## NaFe2O3 in P2
r2SCAN+U results
magnetic moment: 0.00 μ_B/atom

## LaSb2O5N in Cm
HSE06 results
calculated min. direct gap: 3.97 eV
crystallographic density D<sub>x</sub>: 6.17 g cm⁻³
energy relative to competing phases: 175 meV atom⁻¹

## Pd<sub>6</sub>PbTe<sub>2</sub> in I4mm, no. 107
r2SCAN results
ΔH<sub>f</sub>: -0.34 eV per atom

## MgNiP in P-6m2
r2SCAN results
crystallographic density D<sub>x</sub>: 4.26 g cm⁻³
E<sub>coh</sub>: 3.87 eV per atom
electronic density of states at the Fermi level N(E<sub>F</sub>): 0.37 per eV per atom